Computed values

Formula & Theory & Remark & Reaction barrier referenced to the separately adsorbed reactants [eV] \\
\hline
MoF6* + BH2* → MoF5* + BH2F* on Mo(110) & rev-vdW-DF2 & this method missed its lab check; an adsorbed state has a lower form, perhaps behind a barrier; the path may rise further; a lower minimum lies just before the saddle; only an estimate, as no saddle converged; further bonds break past the saddle & 0.20 \\